DFT results

crystal, system, theory, result
gas-phase abstraction Ru(Me-amd)2(CO)2 + OH → Ru(CH3NC(CH3)NCH2)(Me-amd)(CO)2 + H2O, "Me-amd: N,N'-dimethylacetamidinate", ωB97X-D3(BJ), charge on Ru in the first product from Hirshfeld population analysis 0.42 e; newly formed O–H bond distance in product 2 0.96 angstrom; MBO(O–H) for the new bond in the second product 1.00; net charge on O in the second product from Hirshfeld population analysis -0.33 e
the gas-phase abstraction Ru(acac)3 + CH3 → Ru(CH3C(O)CHC(CH2)O)(acac)2 + CH4, acac: acetylacetonate, ωB97X-D3(BJ), charge on Ru in the first product from Hirshfeld population analysis 0.57 e; newly formed C–H bond distance in product 2 1.10 angstrom; MBO(C–H) for the new bond in the second product 1.00; net charge on C in the second product from Hirshfeld population analysis -0.17 e